- Cs₂RbAg₃ [P3̄m1, trigonal]: HSE06 hybrid DFT theoretical band gap 1.33 eV
- KBS₂O₈ [P1, triclinic]: r2SCAN meta-GGA formation energy -1.75 eV per atom
- KLaTi2O6 [P4/mmm]: r²SCAN+rVV10 formation energy -3.42 eV per atom
- Cs₂BaSrI₆ [C2/m, monoclinic]: HSE06 with spin-orbit coupling theoretical band gap 4.28 eV
- Ta₇Ni₇B₂P₅ [Amm2, orthorhombic], compare: mixture: DFT (PBE) volume in PBE 12.49 Å³ per atom, formation energy in PBE -0.711 eV per atom
- La2(CN2)3 [C2/m]: r2SCAN meta-GGA volume 17.7 Å³ per atom
- Na3OCl [R-3]: r2SCAN meta-GGA density 2.02 g/cm³, cohesive energy 3.08 eV/atom
- RbY₂AsS₂ [P3̄m1, trigonal]: r2SCAN meta-GGA volume 26.6 Å³ per atom